Simulation summary

Within HSE, an O vacancy near the interface of SiO2 on the polar faces of 4H-SiC (0.9 Å into the amorphous SiO2 from interface 1, the Si face, (0001), of 4H-SiC against SiO2, at a site bonded to 2 Si) (remark: one site in one model; a metastable level; this method missed its lab check) is found to have a transition level above valence band of 4H-SiC (+2/+1) of 0.94 eV, a transition level below conduction band of 4H-SiC (+2/+1) of 2.19 eV, a transition level above valence band of amorphous SiO2 (+2/+1) of 3.16 eV and a transition level below conduction band of amorphous SiO2 (+2/+1) of 4.31 eV.